Calculated properties

Q: What does r2SCAN+rVV10 give for one B atom interacting with a free-standing 1H-WS₂ monolayer containing one V_S on its top face (translocation transition state) (remark: bonds of the sheet break open)?
A: The harmonic frequency of the adsorbate's highest mode (frozen substrate) is 946 1/cm, the 2nd largest harmonic wavenumber from the guest-only partial Hessian (sheet frozen) is 553 1/cm and the harmonic vib. freq. of the guest (3rd highest, fixed host) is 411 1/cm.